formula, case, theory, remark, result
Ru(0001) + (2×2)-O_hcp at θ = 1/4, "HfCl4 adsorbed on a full inhibitor layer of (dimethylamino)trimethylsilane (bound by SiMe3(NMe2) → SiC3H9* + C2H6N*; 1.1 per nm²), 1.76 nm² cell", r2SCAN+rVV10, "the inhibitors move aside, over an unknown barrier", shortest distance from the molecule's Cl to the surface's Ru 2.46 Å; shortest distance from the molecule's Hf to the surface's Ru 2.78 Å; shortest distance from the molecule's Hf to the surface's O 2.06 Å; height of the precursor's Hf above the undisturbed layer's top heavy atom -1.4 Å; net Bader charge of the adsorbed molecule -0.15 e
OH-terminated amorphous HfO2 (6.7 OH nm⁻²), "reaction O-H* + HfCl4 → O-HfCl3* + HCl at a full inhibitor layer of hexafluoroacetylacetone (enol) (bound by Hhfac + OH* → C5HO2F6* + H2O; 2.5 per nm²), 1.19 nm² cell, gas at 10 Pa", transition-state theory on r2SCAN+rVV10, "not checked against measurements; from a constrained structure, not a true saddle; one patch of a glass that a learned potential made; with estimated vibrations", log10 of the prefactor of the reaction from the adsorbed state in s⁻¹ (250 °C) 13.1
bare Rh(111), "reaction [C4H9S]* + HfCl4 → Cl* + [C4H9S]HfCl3 at a full inhibitor layer of butanethiol (bound by BuSH → C4H9S* + ½ H2; 7.0 per nm²), less one molecule per cell,, 0.99 nm² cell", rev-vdW-DF2//r2SCAN+rVV10, "not checked against measurements; a higher saddle may lie on the way; from a constrained structure, not a true saddle; its electronic state is in doubt; r2SCAN+rVV10's magnetism here may be an artefact; the reference layer relaxed to a lower form", transition-state energy (relative to the separated reactants) 2.55 eV; activation barrier (from the adsorbed state) 2.89 eV
clean (100)-oriented TiN surface, "bis(acetylacetonato)dicarbonylruthenium adsorbed on a full inhibitor layer of bis(dimethylamino)dimethylsilane (bound by SiMe2(NMe2)2 → SiC4H12N* + C2H6N*; 1.1 per nm²), less one molecule per cell,, 1.78 nm² cell", optB88-vdW//r2SCAN+rVV10, not checked against measurements, molecular adsorption energy (negative if bound) -4.00 eV
bare tungsten(110), "reaction Hf(NMe2)4 → C8H23HfN4* + H* (by C-H scission; Hf(NMe2)4 = tetrakis(dimethylamido)hafnium) at a full inhibitor layer of phenylphosphonic acid (bound by PhPO3H2 → PC6H6O3* + ½ H2; 2.0 per nm²), 1.48 nm² cell", r2SCAN+rVV10, an unconfirmed saddle; other bonds change too, Bader charge of the reacting W atom at the transition state 0.18 e; Bader charge of the reacting C atom at the transition state 0.30 e; Bader charge of the reacting H atom at the transition state -0.30 e
bare molybdenum(110), "MoF6 adsorbed on a full inhibitor layer of pyridine (bound by pyridine → C5H4N* + ½ H2; 4.6 per nm²), less one molecule per cell,, 1.54 nm² cell, gas at 10 Pa", transition-state theory on r2SCAN+rVV10, "not checked against measurements; the inhibitors move aside, over an unknown barrier; with estimated vibrations", "log10 of the equilibrium fractional coverage by the intact molecule, ignoring reactions (400 °C) 0.0"
OH-terminated amorphous Al2O3 (7.2 OH nm⁻²), "MoO2Cl2 adsorbed on a full inhibitor layer of octylphosphonic acid (bound by OctPO3H2 → OctPO3H2*; 4.5 per nm²), less one molecule per cell,, 1.11 nm² cell", transition-state theory on rev-vdW-DF2//r2SCAN+rVV10, not checked against measurements; one patch of a glass that a learned potential made; the reference layer relaxed to a lower form; the slab has a lower form; with estimated vibrations, Arrhenius activation energy of molecular desorption (400 °C) 0.57 eV; log10 of the rate constant of molecular desorption in s⁻¹ (250 °C) 11.7; log10 of the rate constant of molecular desorption in s⁻¹ (400 °C) 13.0
bare copper(111), "reaction SiH3(NSi2H6) → SiH2(NSi2H6)* + H* at a full inhibitor layer of aniline (bound by aniline → C6H6N* + ½ H2; 5.4 per nm²), less one molecule per cell,, 1.48 nm² cell, gas at 10 Pa", transition-state theory on optB88-vdW//r2SCAN+rVV10, not checked against measurements; an unconfirmed saddle; assumes that the H is carried off; the top may be a constrained point on the way into the layer; with estimated vibrations, "log10 of the net rate per site in s⁻¹, ignoring competing reactions (150 °C) -7.0; log10 of the net rate per site in s⁻¹, ignoring competing reactions (250 °C) -6.1; log10 of the net rate per site in s⁻¹, ignoring competing reactions (350 °C) -5.4"
α-cristobalite SiO2(101) with 4.9 single silanols per nm², "reaction Mo(CO)6 → Mo(CO)5* + CO, 1.63 nm² cell, gas at 10 Pa", transition-state theory on r2SCAN+rVV10, this method missed its lab check on sticking probabilities, Arrhenius activation energy of the reaction from the adsorbed state (250 °C) 1.30 eV; log10 of the prefactor of the reaction from the adsorbed state in s⁻¹ (250 °C) 13.0; log10 of the rate constant of the reaction from the adsorbed state in s⁻¹ (250 °C) 0.5; log10 of the reverse rate constant in s⁻¹ (250 °C) 6.6; log10 of the reaction probability per collision (250 °C) -11.9
bare cobalt(0001), "reaction Ru(chd)(CO)3 → Ru(chd)(CO)2* + CO* (Ru(chd)(CO)3 = tricarbonyl(1,3-cyclohexadiene)ruthenium), 0.84 nm² cell", optB88-vdW//r2SCAN+rVV10, not checked against measurements; a structure isn't fully relaxed, "reaction energy (from the separated reactants to the adsorbed products, with the surface annealed) -3.10 eV"
adsorbate-free (111) surface of CoSi2 whose outermost trilayer is Si-Co-Si, "reaction HfCl4 → HfCl3* + Cl* at a full inhibitor layer of aniline (bound by aniline → C6H6N* + H*; 3.6 per nm²), less one molecule per cell,, 1.10 nm² cell", r2SCAN+rVV10, an unconfirmed saddle, reacting Hf-Cl distance at the transition state 2.69 Å; reacting Hf-Si distance at the transition state 3.12 Å; reacting Cl-Si distance at the transition state 2.63 Å
"amorphous MoO3 with 4.1 OH per nm² (a model of molybdenum's native oxide), carrying the product of O-H* + Ru(dmpd)2 → O-Ru(dmpd)* + Hdmpd", "reaction Ru(dmpd)* + H2 → RuH(dmpd)* + H* (with that H on an atom that held the fragment), 1.46 nm² cell", rev-vdW-DF2//r2SCAN+rVV10, not checked against measurements; one patch of a glass that a learned potential made; the precursor's own reaction is doubtful, reaction energy (from the separated reactants to the adsorbed products) -0.37 eV
amorphous Si3N4 slab terminated by F (4.3 per nm²) and NH (4.3 per nm²), "reaction F* + Hf(NEtMe)4 → NEtMe* + HfF(NEtMe)3 (Hf(NEtMe)4 = tetrakis(ethylmethylamido)hafnium), 1.16 nm² cell, gas at 10 Pa", transition-state theory on HSE06-D3(BJ)//r2SCAN+rVV10, r2SCAN+rVV10 missed its lab check on sticking probabilities; crowded by its periodic images; its edge-sharing tetrahedra may be unusually reactive; one patch of a glass that a learned potential made; the slab has a lower form; with estimated vibrations, log10 of the rate constant of the reaction from the adsorbed state in s⁻¹ (250 °C) 2.9
clean (110)-oriented NiAl surface, "reaction Hf(MeCp)2Me(OMe) → Hf(MeCp)2Me* + OMe* (Hf(MeCp)2Me(OMe) = methoxo(methyl)bis(methylcyclopentadienyl)hafnium), 0.92 nm² cell", RPBE//r2SCAN+rVV10, r2SCAN+rVV10 missed its lab check on barriers; a lower path may exist; crowded by its periodic images, activation barrier (from the adsorbed state) 1.68 eV; transition-state energy (relative to the separated reactants) 2.27 eV
rutile SnO2(110) with 4.7 nm⁻² terminal OH and 4.7 nm⁻² bridging OH, "reaction O-[C3H9Si]* + HfCl4 → O-HfCl3* + [C3H9Si]Cl at a full inhibitor layer of (dimethylamino)trimethylsilane (bound by SiMe3(NMe2) + H* → SiC3H9* + C2H7N; 2.3 per nm²), less one molecule per cell,, 1.29 nm² cell, gas at 10 Pa", transition-state theory on rev-vdW-DF2//r2SCAN+rVV10, "not checked against measurements; from a constrained structure, not a true saddle; sensitive to the slab's thickness; with estimated vibrations", log10 of the rate constant of the reaction from the adsorbed state in s⁻¹ (250 °C) -11.4
(3 OH + 1 H2O) per 4 top Ga atoms on GaN(0001), "reaction O-H* + HfCl4 → O-HfCl3* + HCl, 1.05 nm² cell, gas at 10 Pa", transition-state theory on rev-vdW-DF2//r2SCAN+rVV10, this method missed its lab check on sticking probabilities; a lower path may exist; includes a surface proton's move; other bonds change too; the polar slab has an unscreened field; the slab has a lower form, "log10 of the net rate per site in s⁻¹, ignoring competing reactions (150 °C) 4.2; log10 of the net rate per site in s⁻¹, ignoring competing reactions (250 °C) 4.1; log10 of the net rate per site in s⁻¹, ignoring competing reactions (350 °C) 4.1; log10 of the net rate per site in s⁻¹, ignoring competing reactions (450 °C) 4.0"